Calculated properties

Compound  Case  Theory  Remark  Energy change on adsorption of the intact reactant (negative if bound) [eV]  net energy change from isolated reactants to isolated products [eV]  Adsorbed product complex energy with respect to the isolated reactants [eV]  Energy required to desorb the volatile reaction product [eV]
α-cristobalite SiO2 cut along the (101) plane and hydroxylated to 4.9 Q³ Si–OH groups per nm²  etch step (*O)SiF2(CH3) + HCl(g) → *OH + SiClF2(CH3)(g) (HCl breaking the last Si-O back bond), 1.63 nm² cell  RPBE//r2SCAN+rVV10  not checked against measurements  -0.02  0.15  0.23  -0.08